Calculated properties

- Sc-doped polar orthorhombic Hf<sub>0.25</sub>Zr<sub>0.75</sub>O<sub>2</sub> (Pca2₁) with Sc on 12.5% of cation sites and charge-compensating vacancies on 3.12% of O sites, cell relaxed to zero stress, single Zr<sub>21</sub>Hf<sub>7</sub>Sc<sub>4</sub>O<sub>62</sub> SQS, all units switched together through Pbcm, oxygen penetrating the cation planes: r2SCAN+rVV10 (remark: not checked against measurements) ferroelectric switching barrier 171.1 meV per formula unit, energy of the polarization-reversed state with respect to the starting state, for a fixed dopant arrangement 12.7 meV per formula unit, P<sub>sp</sub> (half the switching charge along c) 73.4 μC/cm²
- initially bare Cu(111), after adding 9.1 Cl per nm², one impact of a neutral 15 eV Ar atom, incident along the normal, aimed at a point 0.1 Å from the highest Cu atom, on a line that passes 1.83 Å from Cl 1.6 Å above the top and 1.97 Å from Cl 1.6 Å above the top, slab at 0 K, depths below the host's highest atom, negative above it: r2SCAN molecular dynamics (remark: one trajectory, not a mean) potential energy change at 320.7 fs 3.14 eV, potential energy change at 360.9 fs 3.95 eV
- β-Ga2O3 (C2/m) with S on 1.11% of the O sites (6.3×10²⁰ cm⁻³), periodic array of neutral dopants, site beside 3 Ga (1 of them tetrahedral), at the undoped r2SCAN lattice, no spin-orbit coupling: LAK on r2SCAN geometries (remark: not checked against measurements) zone-folding-corrected conduction-band group velocity relative to the undoped band's, at the Fermi level that one electron per dopant would give 1, fraction of spectral weight remaining in the unfolded conduction band at the one-electron-per-dopant filling level 98 %, S-projected weight of the conduction band at the E<sub>F</sub> expected for one electron per dopant 0.8 %, replaced-atom character of the undoped conduction band at the energy corresponding to a filling of one electron per dopant 0.5 %
- amorphous indium gallium zinc oxide with an atomic ratio of In:Ga:Zn = 5:1:6, In atom (bonded to 5 O at 2.08 to 2.33 Å), quenched, defect-free, sample ID 5: r2SCAN with semicore states (remark: such values missed their lab check, which had only other elements; a learned potential made the glass) ¹¹⁵In quadrupole coupling C_Q (eQV_zz/h) 338 MHz